Calculated properties

Compound  Symmetry  Case  Theory  Result
Cd4Se3Te  P-4m2  neutral Te-on-Se antisite (site 2 of 2), 32-atom cell  HSE06  calculated widest gap near the Fermi level 1.334 eV; calculated gap between filled and empty levels 1.334 eV
WIr2Rh  Amm2, no. 38  -  SG4  density of states within about 0.4 eV of the Fermi level 0.615 states/eV per atom